Relaxed structures from a DFT study of randomly placed Ti atoms on Al sites in CuAl2 (I4/mcm); 6.2 per 100 lattice sites, or 9% of the Al sites

They can include metastable forms, forms that only their symmetry keeps from distorting, and reference structures, such as a clean host or a free molecule. Many lattices were held, and may come from another functional. Learned potentials proposed many of the starting structures, and made any amorphous part.

A periodic cell (127 Al, 70 Cu and 13 Ti atoms), relaxed in PBEsol with the lattice free:
210
Lattice="-12.0317 -5.9565 4.8022 -6.0119 11.9204 -4.7825 -3.0085 -8.9897 -12.0746" pbc="T T T"
Cu -9.061 2.929 -15.648
Al -7.909 -1.057 -14.508
Ti -9.94 0.725 -14.46
Cu -8.982 -3.024 -13.282
Cu -12.133 -0.166 -13.227
Cu -9.063 2.966 -13.239
Al -3.99 -6.978 -12.058
Al -17.163 -3.964 -12.051
Al -11.067 -4.006 -12.06
Al -4.952 -3.923 -12.09
Al -13.061 -2.176 -12.058
Al -6.833 -2.04 -12.085
Al -9.99 -0.946 -12.135
Al -8.12 0.928 -12.082
Al -11.089 1.924 -12.108
Al -8.008 -5.026 -12.041
Al -19.092 -2.086 -12.043
Al -16.091 -1.015 -12.043
Al -14.116 0.849 -11.988
Al -7.041 3.873 -12.022
Al -14.06 -5.009 -11.948
Cu -17.979 -6.012 -10.89
Cu -5.97 -5.988 -10.853
Cu -8.893 -2.956 -10.92
Cu -6.047 0.02 -10.888
Cu -8.921 -9.06 -10.807
Cu -12.045 -5.992 -10.828
Cu -15.147 -2.998 -10.833
Cu -12.063 -0.068 -10.838
Cu -9.112 2.959 -10.836
Al -5.095 -8.112 -9.671
Al -10.993 -8.019 -9.684
Al -8.124 -6.942 -9.685
Al -10.014 -5.027 -9.725
Al -3.966 -5.027 -9.653
Al -19.117 -4.021 -9.66
Al -6.903 -3.907 -9.651
Ti -12.834 -3.706 -9.687
Al -10.837 -1.951 -9.727
Al -4.982 -1.991 -9.738
Al -14.129 -0.997 -9.657
Al -8.048 -0.923 -9.677
Al -7.056 1.964 -9.659
Al -10.027 -11.028 -9.62
Al -6.944 -10.071 -9.646
Al -12.911 -9.91 -9.644
Al -16.939 -7.948 -9.614
Al -14.051 -6.851 -9.616
Al -15.957 -5.032 -9.62
Al -17.195 -2.096 -9.62
Al -20.129 -0.989 -9.624
Al -16.068 0.883 -9.618
Al -10.054 0.939 -9.587
Al -13.026 1.958 -9.571
Al -11.149 3.874 -9.591
Al -8.109 4.949 -9.596
Cu -14.947 -8.992 -8.486
Cu -6.071 -6.023 -8.477
Cu -18.007 -5.948 -8.477
Cu -8.992 -3.026 -8.502
Cu -5.99 -0.009 -8.481
Cu -12.105 -12.009 -8.446
Cu -8.999 -9.037 -8.419
Cu -11.996 -5.989 -8.437
Cu -15.134 -2.939 -8.434
Cu -12.055 -0.171 -8.434
Cu -18.1 -0.047 -8.399
Cu -15.165 2.902 -8.446
Cu -9.022 2.925 -8.442
Cu -6.096 5.909 -8.386
Al -11.116 -9.941 -7.273
Al -8.128 -5.069 -7.286
Al -11.123 -3.931 -7.301
Al -5.106 -3.924 -7.304
Al -9.866 -0.87 -7.262
Al -3.901 -0.911 -7.278
Al -14.107 -11.031 -7.249
Al -6.993 -8.058 -7.244
Al -12.978 -7.995 -7.242
Al -10.032 -7.012 -7.22
Al -4.043 -6.939 -7.242
Ti -15.778 -6.736 -7.243
Al -2.097 -5.039 -7.213
Al -13.876 -4.762 -7.18
Al -17.092 -3.946 -7.24
Al -13.083 -2.124 -7.241
Al -6.99 -1.985 -7.232
Al -16.026 -0.906 -7.206
Al -14.015 0.984 -7.216
Al -17.193 1.981 -7.203
Ti -11.223 2.053 -7.19
Al -5.046 2.051 -7.224
Ti -13.045 3.868 -7.228
Al -6.988 3.862 -7.196
Al -10.219 4.841 -7.198
Al -8.168 6.78 -7.234
Al -6.985 9.844 -7.196
Al -7.965 0.967 -7.125
Cu -14.988 -8.969 -6.051
Cu -6.091 -5.937 -6.065
Cu -9.075 -3.027 -6.12
Cu -5.868 0.026 -6.066
Cu -12.08 -11.97 -6.039
Cu -9.058 -9.022 -6.037
Cu -12.032 -5.968 -6.013
Cu -3.098 -2.976 -6.02
Cu -15.093 -2.905 -5.99
Cu -12.075 -0.18 -6.034
Cu -18.093 -0.067 -5.991
Cu -15.193 2.902 -6.016
Cu -9.004 2.973 -6.032
Cu -12.107 6.012 -5.995
Cu -6.106 5.957 -5.98
Cu -9.006 8.814 -5.991
Al -11.141 -8.052 -4.876
Al -3.982 -5.071 -4.888
Al -15.962 -5.012 -4.882
Al -7.069 -3.858 -4.868
Al -9.96 1.005 -4.858
Al -13.038 1.972 -4.857
Al -14.119 4.951 -4.855
Al -13.039 -9.95 -4.829
Al -14.091 -6.891 -4.841
Al -8.135 -6.943 -4.844
Al -10.057 -5.03 -4.84
Ti -12.641 -3.55 -4.806
Al -17.162 -2.095 -4.797
Al -5.107 -2.009 -4.823
Al -10.661 -1.759 -4.801
Ti -7.939 -0.937 -4.774
Al -2.055 -0.9 -4.829
Al -16.02 0.892 -4.75
Al -3.886 1.074 -4.819
Al -19.065 1.965 -4.802
Ti -6.811 2.161 -4.835
Al -17.154 3.872 -4.775
Ti -11.086 3.872 -4.797
Al -4.95 4.023 -4.799
Al -8.093 4.906 -4.761
Al -6.998 7.964 -4.758
Al -14.075 -0.954 -4.711
Al -10.055 6.733 -4.746
Cu -6.075 -5.911 -3.7
Cu -15.061 -8.966 -3.633
Cu -12.039 -6.016 -3.637
Cu -9.06 -3.115 -3.6
Cu -15.073 -3.011 -3.628
Cu -2.987 -2.986 -3.643
Cu -11.981 -0.066 -3.619
Cu -5.794 0.029 -3.615
Cu -9.005 2.914 -3.553
Cu -15.119 2.957 -3.621
Cu -2.989 3.102 -3.571
Cu -6.018 5.923 -3.584
Cu -12.173 5.968 -3.568
Cu -9.122 8.782 -3.601
Al -13.971 -4.916 -2.476
Al -4.895 -4.109 -2.451
Al -7.825 0.911 -2.469
Al -13.058 -8.015 -2.422
Al -9.996 -6.992 -2.442
Al -8.087 -5.078 -2.424
Al -11.142 -3.956 -2.377
Ti -6.802 -2.2 -2.429
Al -12.989 -2.028 -2.376
Al -9.699 -0.958 -2.394
Al -3.919 -1.018 -2.368
Al -16.061 -0.944 -2.438
Ti -14.091 0.888 -2.392
Al -2.051 0.987 -2.414
Al -17.071 1.958 -2.378
Al -11.131 2.058 -2.448
Al -5.036 2.058 -2.367
Al -13.073 3.87 -2.442
Al -10.12 4.946 -2.389
Al -16.078 4.982 -2.404
Al -3.871 5.127 -2.373
Al -8.091 6.843 -2.359
Al -14.178 6.893 -2.387
Al -11.169 7.94 -2.35
Al -6.982 3.86 -2.348
Cu -12.008 -6.037 -1.225
Cu -9.018 -3.046 -1.192
Cu -15.037 -2.913 -1.227
Cu -11.809 0.009 -1.246
Cu -5.878 -0.031 -1.172
Cu -15.103 3.013 -1.192
Cu -9.066 2.961 -1.185
Cu -2.975 3.05 -1.192
Cu -12.141 5.916 -1.168
Al -13.919 -0.918 -0.064
Al -15.913 0.89 -0.058
Al -12.948 2.028 -0.083
Al -10.041 -5.02 0.011
Ti -12.96 -3.855 0.041
Al -7.036 -3.9 0.014
Al -5.063 -2.093 -0.029
Al -10.976 -1.991 -0.042
Al -7.894 -1 -0.045
Al -2.084 -1.039 0.026
Al -9.796 0.937 0.02
Al -3.947 0.98 0.02
Ti -6.899 2.052 0.024
Al -17.133 3.91 0.055
Cu -12.061 -6.002 1.199
Cu -9.038 -2.948 1.23
Cu -11.888 0.086 1.184
Al -12.936 -1.977 2.343
Al -11.125 -3.956 2.369
Cu -12.1 -5.99 3.611

A periodic cell (127 Al, 70 Cu and 13 Ti atoms), relaxed in PBEsol with the lattice free:
210
Lattice="-3.0226 -3.0463 -12.0694 -3.0722 -15.0621 2.3838 -14.8923 2.921 2.3909" pbc="T T T"
Cu -5.947 -5.972 -10.87
Cu -8.959 -3.065 -10.867
Cu -2.995 -3.059 -10.838
Al -10.037 -11.15 -9.692
Al -6.996 -9.958 -9.69
Al -10.821 -7.997 -9.709
Al -5.114 -7.987 -9.655
Ti -8.071 -6.954 -9.669
Al -9.994 -5.012 -9.675
Al -3.947 -5.04 -9.656
Ti -11.171 -2.234 -9.669
Al -13.989 -1.114 -9.677
Al -6.974 -15.982 -9.568
Al -5.14 -14.031 -9.63
Al -8.09 -13.054 -9.616
Al -13.024 -4.212 -9.636
Al -6.958 -4.034 -9.647
Al -5.023 -2.066 -9.645
Cu -9.139 -15.169 -8.494
Cu -12.038 -12.194 -8.479
Cu -6.073 -11.977 -8.471
Cu -14.995 -9.049 -8.524
Cu -17.973 -6.081 -8.512
Cu -14.955 -3.179 -8.454
Cu -8.991 -9.156 -8.447
Cu -11.945 -6.116 -8.445
Cu -5.904 -5.975 -8.413
Cu -8.969 -3.08 -8.437
Cu -2.962 -3.064 -8.413
Al -14.072 -11.077 -7.374
Al -11.197 -16.123 -7.266
Al -18.912 -14.246 -7.261
Al -13.091 -14.216 -7.292
Ti -6.986 -14.195 -7.264
Al -9.987 -13.114 -7.293
Al -16.002 -12.972 -7.29
Al -11.096 -10.102 -7.302
Ti -17.215 -9.95 -7.301
Al -12.95 -8.164 -7.256
Al -19.078 -7.993 -7.335
Al -6.997 -7.971 -7.265
Al -9.804 -7.015 -7.283
Al -7.953 -5.094 -7.27
Al -16.991 -4.079 -7.295
Al -11.002 -3.974 -7.265
Al -12.884 -2.097 -7.281
Al -15.849 -1.07 -7.276
Al -10.001 -1.062 -7.311
Al -8.105 -11.213 -7.237
Al -5.156 -9.968 -7.227
Al -15.921 -7.09 -7.247
Al -3.943 -7.024 -7.231
Al -14.008 -5.222 -7.208
Al -5.065 -3.921 -7.236
Al -6.971 -2.053 -7.246
Cu -15.103 -15.063 -6.077
Cu -9.171 -15.129 -6.086
Cu -18.033 -12.165 -6.059
Cu -12.087 -12.153 -6.08
Cu -6.028 -12.053 -6.052
Cu -15.003 -9.125 -6.1
Cu -17.99 -6.105 -6.113
Cu -11.823 -6.063 -6.093
Cu -14.905 -3.064 -6.081
Cu -3.076 -2.916 -6.059
Cu -9.051 -9.119 -6.049
Cu -5.927 -5.984 -6.004
Cu -8.916 -3.071 -6.046
Cu -11.95 -0.073 -6.016
Al -7.083 -15.992 -4.907
Al -5.168 -14.127 -4.898
Al -8.074 -13.077 -4.903
Al -10.018 -11.194 -4.851
Al -3.977 -11.214 -4.907
Al -16.037 -11.113 -4.938
Al -18.939 -10.116 -4.904
Al -13.02 -10.033 -4.865
Al -17.019 -8.213 -4.93
Al -5.066 -8.191 -4.891
Al -11.108 -8.15 -4.884
Ti -14.058 -6.972 -4.906
Al -16.016 -5.067 -4.859
Al -12.893 -4.087 -4.897
Al -10.946 -2.157 -4.864
Al -11.166 -14.182 -4.829
Al -17.034 -14.138 -4.835
Al -19.962 -13.216 -4.836
Al -14.154 -13.056 -4.835
Al -6.989 -10.045 -4.839
Al -7.949 -7.055 -4.804
Al -9.808 -5.125 -4.838
Al -3.955 -4.891 -4.815
Al -16.974 -2.213 -4.823
Al -13.939 -1.065 -4.829
Al -7.962 -1.041 -4.803
Al -15.84 0.823 -4.789
Al -6.866 -3.972 -4.689
Al -5.037 -1.935 -4.706
Cu -9.077 -15.055 -3.666
Cu -12.098 -12.086 -3.656
Cu -3.017 -9.278 -3.682
Cu -15.033 -9.138 -3.671
Cu -9.046 -9.116 -3.665
Cu -17.981 -6.231 -3.707
Cu -11.924 -6.062 -3.673
Cu -14.906 -3.097 -3.672
Cu -17.998 -12.173 -3.642
Cu -6.023 -12.089 -3.632
Cu -5.834 -6.12 -3.637
Cu -8.938 -3.094 -3.623
Cu -3.058 -2.918 -3.603
Cu -11.863 -0.209 -3.603
Al -12.949 -14.224 -2.516
Al -3.931 -13.057 -2.504
Al -10.006 -13.01 -2.496
Al -14.143 -11.203 -2.457
Al -8.047 -11.134 -2.461
Al -12.963 -8.101 -2.516
Al -3.971 -7.33 -2.458
Al -15.89 -7.069 -2.535
Al -14.015 -5.162 -2.52
Ti -17.181 -4.035 -2.453
Al -5.153 -16.022 -2.417
Al -7.012 -14.094 -2.444
Al -16.941 -10.221 -2.413
Al -11.09 -10.079 -2.437
Al -5.056 -10.05 -2.428
Al -6.968 -8.125 -2.445
Al -10.014 -7.155 -2.436
Ti -8.06 -5.274 -2.436
Ti -2.345 -5.231 -2.388
Al -10.904 -4.106 -2.413
Al -5.044 -4.003 -2.384
Al -12.864 -2.214 -2.432
Al -0.985 -2.082 -2.445
Ti -6.863 -2.021 -2.411
Al -16.136 -1.322 -2.353
Al -9.797 -1.093 -2.414
Ti -3.698 -0.631 -2.373
Ti -14.172 0.55 -2.435
Al -16.004 -13.176 -2.283
Cu -14.908 -9.08 -1.261
Cu -11.986 -6.116 -1.267
Cu -14.922 -3.199 -1.257
Cu -9.022 -14.96 -1.245
Cu -18.059 -12.203 -1.247
Cu -12.049 -12.154 -1.249
Cu -5.987 -12.045 -1.242
Cu -2.978 -9.237 -1.22
Cu -9.03 -9.147 -1.248
Cu -5.887 -6.162 -1.236
Cu -8.929 -3.105 -1.177
Cu -2.984 -2.944 -1.214
Cu -11.875 -0.216 -1.176
Cu -5.931 0.067 -1.184
Al -12.927 1.87 -0.158
Ti -15.797 -11.299 -0.07
Al -12.93 -10.048 -0.064
Al -2.125 -6.968 -0.132
Al -15.99 -5.126 -0.104
Al -12.925 -4.111 -0.058
Al -6.823 -3.994 -0.13
Al -0.992 -3.995 -0.121
Al -5.01 -2.035 -0.062
Al -14.04 -1.115 -0.055
Al -11.039 -14.158 -0.023
Al -4.833 -13.852 0.045
Al -14 -13.302 -0.015
Al -8.056 -12.996 -0.028
Al -10.021 -11.143 -0.013
Al -3.968 -11.112 0.048
Al -7.017 -10.076 -0.042
Al -16.899 -8.298 -0.048
Al -5.105 -8.208 -0.009
Al -8.016 -7.056 -0.039
Al -13.999 -7.031 -0.032
Al -9.843 -5.175 -0.034
Al -3.907 -4.973 0.022
Al -11.003 -2.228 0.01
Al -7.971 -0.961 -0.013
Al -2.02 -0.931 -0.009
Al -11.016 -8.109 0.055
Al -9.871 0.894 0.069
Cu -11.912 -6.054 1.129
Cu -5.941 -6.069 1.142
Cu -17.996 -12.198 1.167
Cu -12.054 -12.118 1.163
Cu -6.026 -12.025 1.195
Cu -14.885 -9.096 1.19
Cu -9.002 -9.102 1.154
Cu -3.081 -8.966 1.162
Cu -14.923 -3.136 1.157
Cu -8.939 -3.052 1.185
Cu -11.977 -0.121 1.188
Al -14.157 -11.192 2.349
Al -8.119 -11.163 2.349
Al -16.934 -10.172 2.316
Al -11.074 -9.98 2.344
Al -6.983 -14.108 2.38
Al -12.935 -8.026 2.412
Al -15.851 -7.065 2.394
Ti -9.717 -6.842 2.413
Al -13.992 -5.137 2.38
Al -10.93 -4.065 2.353
Al -12.888 -2.174 2.373
Al -13.953 0.863 2.394
Al -10.07 -13.051 2.463
Cu -17.929 -12.142 3.624
Cu -12.115 -11.988 3.56
Cu -15.055 -9.126 3.603

A periodic cell (127 Al, 70 Cu and 13 Ti atoms), relaxed in PBEsol with the lattice free:
210
Lattice="11.9528 -6.0274 -0.0131 -2.9741 -8.9874 11.9872 -3.0004 -9.0911 -12.0714" pbc="T T T"
Cu -2.943 -9.089 -10.816
Al 6.915 -14.255 -9.702
Al 3.89 -13.032 -9.715
Al 2.037 -11.074 -9.707
Al -0.87 -9.944 -9.685
Cu 2.962 -15.1 -8.554
Cu 5.965 -12.168 -8.532
Cu 0.03 -12.015 -8.503
Cu 3.049 -9.082 -8.483
Cu -2.918 -9.034 -8.447
Al 2.022 -13.04 -7.352
Al 6.999 -16.135 -7.255
Al 5.045 -14.239 -7.325
Al -0.979 -14.085 -7.313
Al 7.999 -13.089 -7.307
Al 3.952 -11.154 -7.301
Al -1.948 -11.024 -7.275
Al 6.962 -10.136 -7.292
Al 0.992 -9.986 -7.211
Al -0.893 -8.095 -7.162
Cu 2.968 -15.067 -6.183
Cu 6.001 -18.127 -6.064
Cu 5.956 -12.172 -6.128
Cu 0.036 -12.067 -6.106
Cu -2.974 -9.05 -6.068
Cu 3.076 -9.127 -6.066
Cu -0.067 -5.997 -6.036
Al 6.95 -20.18 -4.929
Al 8.089 -17.197 -4.922
Al 2.027 -17.025 -4.861
Al 4.948 -16.168 -4.919
Al -0.871 -16.022 -4.926
Al 6.91 -14.182 -4.895
Al 1.029 -14.047 -4.878
Al -2.023 -13.019 -4.91
Al 3.863 -13.02 -4.94
Al 5.073 -10.101 -4.883
Al 7.926 -11.133 -4.761
Al 2.022 -11.046 -4.808
Al -1.002 -10.072 -4.793
Ti 0.932 -8.117 -4.804
Al 6.878 -8.129 -4.788
Al -2.09 -7.015 -4.814
Al 3.796 -7.001 -4.841
Al -0.977 -3.938 -4.82
Cu 6.066 -18.062 -3.674
Cu 8.933 -15.157 -3.687
Cu -2.855 -15.094 -3.69
Cu 3.043 -15.042 -3.741
Cu 5.882 -12.162 -3.717
Cu -0.009 -12.049 -3.7
Cu 8.922 -9.014 -3.683
Cu 3.09 -9.061 -3.633
Cu -0.147 -5.96 -3.625
Al 2.049 -19.12 -2.554
Al 4.933 -19.982 -2.538
Ti 3.916 -17.195 -2.493
Ti -5.088 -15.92 -2.492
Al 1.046 -15.924 -2.467
Al 5.04 -14.176 -2.509
Al -0.857 -14.049 -2.471
Al -4.089 -13.303 -2.465
Ti 8.034 -13.042 -2.488
Ti 2.16 -12.927 -2.478
Ti 6.684 -9.905 -2.529
Al -0.933 -8.092 -2.495
Al -2.024 -17.077 -2.445
Al 6.941 -16.043 -2.434
Ti -2.276 -11.374 -2.433
Al 4 -11 -2.367
Al 9.788 -11.013 -2.441
Al 1.05 -9.995 -2.44
Al 10.932 -8.057 -2.378
Al 4.89 -7.889 -2.364
Al 7.965 -7.031 -2.381
Ti 2.021 -6.92 -2.438
Al 3.908 -4.954 -2.401
Al 0.898 -3.975 -2.419
Cu 2.993 -21.118 -1.283
Cu 0.061 -18.001 -1.308
Cu 5.908 -12.145 -1.273
Cu 0.009 -12.019 -1.275
Cu 8.881 -9.028 -1.264
Cu 6.058 -18.099 -1.223
Cu -2.852 -15.065 -1.244
Cu 3.072 -15.102 -1.247
Cu -2.926 -9.105 -1.246
Cu 3.035 -8.972 -1.158
Cu -0.116 -5.989 -1.209
Cu 5.941 -5.918 -1.198
Cu 2.932 -2.882 -1.199
Al 5.043 -22.137 -0.111
Al 6.947 -20.26 -0.068
Al 0.96 -20.103 -0.115
Al -2.018 -18.95 -0.074
Al 3.971 -19.025 -0.092
Al -3.941 -17.056 -0.097
Al 2.122 -17.115 -0.092
Al 6.962 -14.128 -0.078
Al 1.112 -13.962 -0.088
Al 3.917 -13.111 -0.061
Al -1.978 -13.007 -0.052
Al 7.847 -11.078 -0.133
Al -0.933 -10.07 -0.075
Al -2.171 -6.967 -0.082
Al -1.041 -3.904 -0.058
Al 8.089 -17.146 -0.028
Al 5.052 -16.097 -0.05
Al -0.809 -15.922 -0.047
Ti 2.102 -11.13 -0.021
Al 5.049 -10.071 0.006
Al 0.941 -8.085 -0.035
Al 6.883 -8.134 -0.042
Al 3.819 -6.88 -0.008
Ti 9.855 -6.914 0.036
Al 1.929 -5.002 -0.042
Al 7.954 -5.025 0
Al 4.992 -3.867 -0.009
Al 0.858 -2.026 0.01
Cu 3.016 -21.085 1.086
Cu 6.041 -18.167 1.14
Cu 0.075 -18.047 1.09
Cu -2.92 -15.028 1.15
Cu 3.006 -15.127 1.195
Cu 5.904 -12.178 1.162
Cu -0.003 -12.056 1.208
Cu 8.919 -9.106 1.15
Cu -2.951 -9.038 1.181
Cu 3.018 -8.979 1.227
Cu -0.123 -6.003 1.163
Cu 5.889 -5.979 1.152
Cu 2.924 -2.959 1.183
Al 5.063 -20.18 2.3
Al 2.104 -19.03 2.283
Al -1.931 -17.042 2.309
Al 6.959 -16.058 2.302
Al -4.932 -16.027 2.349
Al 0.972 -16.009 2.335
Al 5.036 -14.218 2.343
Al -3.876 -13.007 2.327
Al 5.029 -8.033 2.35
Al 7.968 -7.074 2.305
Al 4.019 -17.122 2.373
Al -0.908 -14.079 2.387
Al 2.073 -12.996 2.359
Al 7.972 -12.983 2.359
Al 3.96 -11.063 2.361
Al -1.997 -11.049 2.408
Al 9.85 -11.047 2.439
Al 1.009 -10.019 2.36
Ti 6.839 -10.047 2.397
Al -0.919 -8.099 2.35
Al 10.996 -8.085 2.383
Al 1.982 -6.995 2.372
Al 3.856 -5.026 2.368
Al 0.916 -3.966 2.395
Cu 6.03 -18.107 3.535
Cu 2.989 -15.069 3.597
Cu -2.948 -15.029 3.552
Cu 8.973 -15.01 3.564
Cu 5.919 -12.175 3.592
Cu 0.034 -12.035 3.611
Cu 3.031 -9.008 3.625
Cu 8.975 -9.003 3.58
Cu -0.002 -6.05 3.561
Al 6.918 -20.138 4.724
Al 2.102 -17.16 4.747
Al 8.037 -17.091 4.729
Al 6.938 -8.124 4.745
Al -0.968 -16.069 4.775
Al 4.995 -16.091 4.793
Al 6.903 -14.181 4.792
Al 0.923 -14.118 4.767
Al 3.917 -13.067 4.81
Al -2.028 -12.986 4.784
Al 2.061 -11.063 4.818
Al 7.997 -11.035 4.803
Al 5.098 -10.06 4.774
Al -0.926 -9.985 4.795
Al 0.963 -8.078 4.791
Al -2.006 -6.921 4.775
Al 3.906 -6.908 4.78
Ti -0.796 -3.868 4.756
Cu 5.976 -18.112 5.927
Cu 2.928 -15.098 6.01
Cu -0.003 -12.074 6.012
Cu 5.996 -12.147 5.992
Cu -2.966 -9.002 5.961
Cu 3.065 -9.024 5.987
Cu 0.054 -6.029 5.989
Al 6.981 -16.056 7.118
Al 0.961 -9.939 7.14
Al 5.036 -14.178 7.21
Al -1.04 -14.095 7.224
Al 8.053 -12.956 7.202
Al 2.066 -12.933 7.177
Al 4.002 -11.067 7.174
Al -2.04 -11.049 7.188
Ti 6.79 -9.917 7.215
Al -0.957 -8.017 7.211
Cu 8.947 -15.036 8.349
Cu 2.965 -14.983 8.386
Cu 5.97 -12.157 8.403
Cu 0.006 -11.926 8.389
Cu 2.966 -8.943 8.379
Al 6.953 -14.151 9.629
Al 3.918 -12.93 9.583
Al 2.054 -10.979 9.589
Al -0.966 -9.847 9.565
Cu -2.946 -9.005 10.798
